compound & symmetry & system & method & remark & result \\
\hline
TaW$_3$S$_3$Se$_5$ & P1 & Re dopant on a W site (ReW) (next to 1 S and 5 Se), 1 out of 6 & MS-B86bl & - & electronic density of states near the Fermi level (within about 0.4 eV) 0.280 states/eV per atom \\
NpSbSe & P4/nmm & Br dopant on a Se site (BrSe), 1 out of 8 & DFT-LDA & - & electronic density of states near the Fermi level (within about 0.4 eV) 2.214 states/eV per atom; near-E$_F$ spin polarization 89.15 %; net spin magnetization integrated over the cell 31.03 Bohr magnetons; largest local spin magnetic moment μ$_{spin}$ 3.599 Bohr magnetons \\
Y$_2$MnAuC & P4/mmm & - & GGA-PBEsol & - & electronic density of states near the Fermi level (within about 0.4 eV) 0.726 states/eV per atom; largest local spin magnetic moment μ$_{spin}$ 2.212 Bohr magnetons \\
Pd$_3$In & Pm$\bar{3}$m & Zn dopant on an In site (ZnIn), 1 out of 8 & r²SCAN & - & electronic density of states near the Fermi level (within about 0.4 eV) 0.728 states/eV per atom \\
Zr$_2$Ta$_2$WC$_5$ & Cm & Al dopant on a Zr site (AlZr) (site 2 of 2), 1 out of 6 & HSEsol & - & electronic density of states near the Fermi level (within about 0.4 eV) 0.211 states/eV per atom \\
La$_9$Co$_2$Sn$_3$ & P$\bar{3}$m1 & neutral missing La atom (VLa) (14-fold site), 28-atom supercell & HISS & - & electronic density of states near the Fermi level (within about 0.4 eV) 0.681 states/eV per atom \\
Nb3SnS6 & P6322 & V substituting for Nb (site 2 of 2), 1 in 12 & GGA-PBEsol & - & electronic density of states near the Fermi level (within about 0.4 eV) 0.338 states/eV per atom \\
TiNb$_3$Ir$_4$Co$_4$ & Imm2 & - & GGA-PBEsol & - & electronic density of states near the Fermi level (within about 0.4 eV) 0.713 states/eV per atom; max. Γ phonon freq. (computed cell) 276.8 cm-1; E$_{mix}$ (ref. NbIrCo and TiIrCo, both P63/mmc) -5.170 meV atom⁻¹ \\
RuPdGa2 & Cmmm & - & r²SCAN & - & electronic density of states near the Fermi level (within about 0.4 eV) 0.256 states/eV per atom \\
NbMo2ReS8 & Pmm2, No. 25 & As at the S position (next to 1 Mo and 2 Re), 1/16 substitution & HSE06+D3(BJ) & - & electronic density of states near the Fermi level (within about 0.4 eV) 0.146 states/eV per atom \\
A15 V3Pd & Pm-3n & Pt substituting for V, 1 in 24 & SCAN+rVV10 & - & electronic density of states near the Fermi level (within about 0.4 eV) 1.153 states/eV per atom \\
TaNb$_2$Ag$_6$ & R$\bar{3}$m & - & r²SCAN & - & electronic density of states near the Fermi level (within about 0.4 eV) 0.364 states/eV per atom; E$_{mix}$ (ref. NbAg$_2$ and TaAg$_2$, both P6/mmm) 0.176 meV atom⁻¹ \\
CoCrO4 & C2/c & V substituting for Cr, 1 in 6 & GGA-PBEsol & doubtful: the cell isn't fully relaxed & electronic density of states near the Fermi level (within about 0.4 eV) 0.478 states/eV per atom; near-E$_F$ spin polarization 17.99 %; net spin magnetization integrated over the cell 2.58 Bohr magnetons; largest local spin magnetic moment μ$_{spin}$ 0.438 Bohr magnetons \\
Ta$_3$NbC$_2$N$_2$ & P$\bar{6}$m2 & neutral missing C atom (VC), 32-atom supercell & GGA-PBEsol & - & electronic density of states near the Fermi level (within about 0.4 eV) 0.437 states/eV per atom \\
3R-NbSe$_2$ & - & Cl dopant on a Se site (ClSe) (site 1 of 2), 1 out of 32 & r2SCAN+SOC & doubtful: the cells may differ in a second way, such as a distortion that only some of them made, so their differences needn't come from the stated change & electronic density of states near the Fermi level (within about 0.4 eV) 0.607 states/eV per atom \\
BaAuGe & P2$_1$3 & Sb dopant on a Ge site (SbGe), 1 out of 8 & r²SCAN & - & electronic density of states near the Fermi level (within about 0.4 eV) 0.445 states/eV per atom \\
RhCoNiAl$_3$ & P4mm & - & SCAN+rVV10 & - & electronic density of states near the Fermi level (within about 0.4 eV) 0.308 states/eV per atom; near-E$_F$ spin polarization 19.37 %; largest local spin magnetic moment μ$_{spin}$ 0.788 Bohr magnetons \\
Ni$_3$AgCu$_2$Al$_8$ & Pm & - & mBEEF & - & electronic density of states near the Fermi level (within about 0.4 eV) 0.369 states/eV per atom \\
Fe$_3$Pt$_4$PdNi$_4$ & Pm & neutral Ni-on-Fe antisite defect (NiFe) (next to 5 Ni and 7 Pt), 24-atom supercell & GGA-PBEsol & - & electronic density of states near the Fermi level (within about 0.4 eV) 1.022 states/eV per atom; near-E$_F$ spin polarization -38.52 %; net spin magnetization integrated over the cell 24.34 Bohr magnetons; largest local spin magnetic moment μ$_{spin}$ 3.104 Bohr magnetons \\
Co8Ge5Si3 & R3 & Zn substituting for Co (site 4 of 4), 1 in 16 & MGGAC & - & electronic density of states near the Fermi level (within about 0.4 eV) 0.384 states/eV per atom \\
Sc$_5$Sb$_4$Se & Immm & neutral native Sc interstitial ($\mathrm{Sc_{i}}$), 30-atom supercell & GGA-PBEsol & - & electronic density of states near the Fermi level (within about 0.4 eV) 0.461 states/eV per atom \\
Sr$_2$Au$_4$Al$_3$Ge & P$\bar{4}$m2 & - & r²SCAN & - & electronic density of states near the Fermi level (within about 0.4 eV) 0.390 states/eV per atom \\
L12 TaCo$_3$ & - & Cu dopant on a Ta site (CuTa), 1 out of 8 & r²SCAN & - & electronic density of states near the Fermi level (within about 0.4 eV) 0.679 states/eV per atom; near-E$_F$ spin polarization -82.43 %; net spin magnetization integrated over the cell 18.3 Bohr magnetons; largest local spin magnetic moment μ$_{spin}$ 1.231 Bohr magnetons \\
IrPt$_3$ & Pm$\bar{3}$m & - & WC & - & electronic density of states near the Fermi level (within about 0.4 eV) 1.428 states/eV per atom \\
MgAu$_4$CuAl$_2$ & R$\bar{3}$m & neutral O interstitial defect ($\mathrm{O_{i}}$), 32-atom supercell & HSE & - & electronic density of states near the Fermi level (within about 0.4 eV) 0.223 states/eV per atom \\
Pd2Ag7 & P-62m & Cd substituting for Ag (13-fold site), 1 in 21 & r²SCAN & - & electronic density of states near the Fermi level (within about 0.4 eV) 0.293 states/eV per atom \\
Cs$_2$HgF$_5$ & P4/mmm & Zn dopant on a Hg site (ZnHg), 1 out of 4 & HISS & doubtful: the cells may differ in a second way, such as a distortion that only some of them made, so their differences needn't come from the stated change & electronic density of states near the Fermi level (within about 0.4 eV) 0.081 states/eV per atom \\
ZrNbGa & I4/mmm & - & GGA-PBEsol & - & electronic density of states near the Fermi level (within about 0.4 eV) 0.773 states/eV per atom \\
ZrNb$_2$WN$_4$ & P3m1 & Ta dopant on a Nb site (TaNb) (site 1 of 2), 1 out of 8 & r²SCAN & - & electronic density of states near the Fermi level (within about 0.4 eV) 0.297 states/eV per atom \\
La4Ge2As & I-42d & - & r2SCAN+SOC & - & electronic density of states near the Fermi level (within about 0.4 eV) 0.711 states/eV per atom \\
PtPd$_3$Sb & C2/m & Ag dopant on a Pd site (AgPd) (next to 6 Pd, 1 Pt and 5 Sb), 1 out of 18 & GGA-PBEsol & - & electronic density of states near the Fermi level (within about 0.4 eV) 0.653 states/eV per atom \\
PtPd3Ni4 & C2/m & - & r²SCAN & - & electronic density of states near the Fermi level (within about 0.4 eV) 1.060 states/eV per atom; largest local spin magnetic moment μ$_{spin}$ 0.978 Bohr magnetons \\